a shorted capacitor of wurtzite Al0.67Sc0.33N (0001) between Mo(110) electrodes, 8 cation planes thick, ordered alloy with zigzag chains of the rarer cation, bcc Mo strained to fit the film, single domain, with Y in place of all the outermost cations at its top interface; LDA on r2SCAN+rVV10 geometries (remark: not checked against measurements; an interface reacted; an energy is sensitive to spin); up-polarity energy with respect to down polarity: 0.29 J/m²